Simulation summary

When hexagonal TiReS4 in P-6m2 is calculated with rev-vdW-DF2, the atomic volume is 18.2 Å³ per atom. We ran LDA on trigonal InGa2As3 in P3m1 and found that its atomic volume is 23.9 Å³ per atom. We ran PET-OMat-S (machine-learned potential) on tetragonal potassium nickel trifluoride (KNiF3) in P4/mmm and found that its atomic volume is 13.5 Å³ per atom. When CoCuIn3 in P3m1 is calculated with MACE-MPA-0 (machine-learned potential), the atomic volume is 18.6 Å³ per atom. When HfTi2GeO8 in Pm is calculated with r2SCAN+rVV10, the atomic volume is 17.1 Å³ per atom. We ran PBE+U on elpasolite Rb2NaNiF6 and found that its atomic volume is 15.5 Å³ per atom. When cubic V4Ni4PbSi3 in P-43m is calculated with MACE-MPA-0 (machine-learned potential), the atomic volume is 14.8 Å³ per atom. When tetragonal In2GaAl3P6 in P-4m2 ((110) biaxial strain, ε = -2%) is calculated with PBEsol, the atomic volume is 21.5 Å³ per atom.